DFT results

[AK13] MgTlInSnS4 [I222]: hole mass (harmonic mean over directions) = 0.736 m_e
[DFT (PBEsol)] TlPbGaH6 [P3m1]: lowest optical phonon at the zone centre (negative if imaginary) = 26.83 cm⁻¹, mean electronic relative permittivity = 9.916, long-wavelength refractive index (mean over directions) = 3.149
[PET-MAD-S 1.6 (machine-learned potential)] Cs₄CuAg₃Po₄ [I4̄2m]: shear modulus (Hill average) = 8.72 GPa, Young's modulus (Hill average) = 22.79 GPa, highest zone-centre vibration of the computed cell = 100.7 cm⁻¹, Poisson's ratio (Hill average) = 0.307, longitudinal speed of sound in a polycrystal = 2.185 km/s, transverse speed of sound in a polycrystal = 1.154 km/s
[rVV10] AsP5 [Cm] (remark: doubtful: the gap is so narrow that the bands may be inverted): mean electron effective mass = 0.38 electron masses
[DFT (PBEsol)] In₄N₂PAs [I4̄2m]: lowest optical phonon at the zone centre (negative if imaginary) = 75.48 cm⁻¹
[hybrid DFT (HSE06)] Ag₂Zn [I4/mmm], (100) in-plane biaxial strain of +2.4%: volume = 17 Å³ per atom
[MACE-MPA-0 (machine-learned potential)] Zr6CuAg [Pm-3]: lowest optical phonon at the zone centre (negative if imaginary) = 84.10 cm⁻¹
[DFT (PBEsol)] LiClF₂ [C2/m]: mean distance from the Li site to its 6 nearest neighbours = 2.124 Å
[DFT (PBEsol)] Li₂PdH₄ [I4/mmm]: hole mass (harmonic mean over directions) = 1.116 m_e, shear modulus (Hill average) = 13.45 GPa, Young's modulus (Hill average) = 35.48 GPa, elastic constant C11 = 91.57 GPa, elastic constant C12 = 5.90 GPa
[SevenNet-0 (machine-learned potential)] CsInTe [P3m1]: bulk modulus = 9 GPa
[DFT (r2SCAN)] Ru₂CoCu [R3̄m]: density of states within about 0.2 eV of the Fermi level = 1.021 states/eV per atom, mean Fermi velocity = 3.931 10⁵ m/s, spin polarisation near the Fermi level = 2.69 %, largest spin moment on one atom = 1.930 μB
[MACE-MPA-0 (machine-learned potential)] Pd₃AlGa₂O₆ [C2/m]: formation energy = -1.5 eV per atom